Simulation summary

LDA+U predicts that CuNi2O3 [I4/mmm] has a net spin moment of 0.64 μB per atom.
r2SCAN+rVV10 predicts that HfVSe4 [P4/mmm] has a net spin moment of 0.34 μB per atom.
DFT-PBEsol gives NaCoF4 [Cmmm] ((001) in-plane biaxial strain of -1.5%, no out-of-plane cell relaxation) a net spin moment of 0.67 μB per atom.
DFT-PBE gives Ni [Fm-3m] a net spin moment of 0.62 μB per atom. When it is measured, the saturation moment per atom is 0.6 μB (bulk value).
DFT (r2SCAN) gives CdMnO2 [R-3m] (+1.2% biaxial strain in the (0001) plane) a net spin moment of 1.25 μB per atom.
WC gives ZnCo [Pm-3m] a net spin moment of 0.30 μB per atom.
DFT (r2SCAN) predicts that RuCo [Cmmm] has a net spin moment of 1.58 μB per atom.
RPBE predicts that Mn2P2O7 [P21/c] ((001) in-plane biaxial strain of +1.6%, no out-of-plane cell relaxation) (remark: not the ground state) has a net spin moment of 0.91 μB per atom.
rev-vdW-DF2 gives FeI2 [P-3m1] (uniaxial strain ε = -1% along [11-20]) a net spin moment of 0.00 μB per atom.
PBE+U predicts that CdNiF4 [I4/mcm] has a net spin moment of 0.33 μB per atom.
DFT-PBEsol gives Ge2V2Te5 [P3m1] a net spin moment of 0.49 μB per atom.
DFT-PBEsol gives MnCo3Pt2Pd2 [Pmmm] a net spin moment of 1.10 μB per atom.
DFT (LDA) predicts that MoVS4 [P-6m2] has a net spin moment of 0.00 μB per atom.
DFT (r2SCAN) gives Fe2Co3Ni3 [P4mm] a net spin moment of 1.62 μB per atom.
DFT-PBE predicts that TiVO3 [R3c] (-2.4% isotropic strain within the (11-20) plane) has a net spin moment of 0.30 μB per atom.
DFT (LDA) predicts that B2 CoTi [Pm-3m] has a net spin moment of 0.00 μB per atom.
PBE+D3(BJ) predicts that VWS3Se [P3m1] has a net spin moment of 0.12 μB per atom.
DFT-PBE predicts that BaCuCoAs2 [F222] has a net spin moment of 0.00 μB per atom.
DFT (r2SCAN) gives WMoCo5Ir [Amm2] a net spin moment of 0.46 μB per atom.
DFT (r2SCAN) predicts that Y3Sb3V2O14 [C2] has a net spin moment of 0.00 μB per atom.
DFT-PBEsol gives Mn6InSnC2 [P4/mmm] a net spin moment of 0.74 μB per atom.
DFT (r2SCAN) predicts that Rb2FeZnF6 [R3m] has a net spin moment of 0.40 μB per atom.
rSCAN gives WVO4 [Pmn21] (+1.5% biaxial strain in the (010) plane) a net spin moment of 0.34 μB per atom.
hybrid DFT (HSE06) predicts that HfTi2MoO8 [Imm2] has a net spin moment of 0.17 μB per atom.
DFT (r2SCAN) gives HfVTi2O8 [Pmm2] a net spin moment of 0.08 μB per atom.
DFT-PBEsol gives MnZnO2 [Cm] a net spin moment of 0.00 μB per atom.
DFT-PBE predicts that CaCoO2 [P4/mmm] has a net spin moment of 0.50 μB per atom.
DFT-PBE gives VNb2TaS8 [Cmmm] a net spin moment of 0.15 μB per atom.
DFT (r2SCAN) gives MnFeNi2 [I-4m2] (+3.6% isotropic strain within the (001) plane) (remark: not the ground state) a net spin moment of 1.93 μB per atom.
DFT (r2SCAN) gives VTaO2Se2 [Cmmm] a net spin moment of 0.00 μB per atom.
DFT-PBEsol predicts that MnFeGe [P63/mmc] (-1% isotropic strain within the (0001) plane) has a net spin moment of 0.94 μB per atom.
DFT (r2SCAN) predicts that Cu2Mn5Si4O14 [P-1] has a net spin moment of 0.20 μB per atom.